{"formula": "Fe2PtPd", "sg": "P4/mmm", "case": "(001) biaxial strain, ε∥ = +2.4%, ε⊥ = 0", "xc": "HISS", "remark": "doubtful: it relaxed to a cell whose proportions differ from the given one's by over 8%", "lowest zone-center optical phonon frequency (negative if imaginary) [cm^-1]": 118.4}
{"formula": "NS", "sg": "P2_1/c", "case": "at a pressure of 6 GPa", "xc": "rev-vdW-DF2", "remark": "doubtful: a label or description may not fit the structure that was computed", "lowest zone-center optical phonon frequency (negative if imaginary) [cm^-1]": 136.8}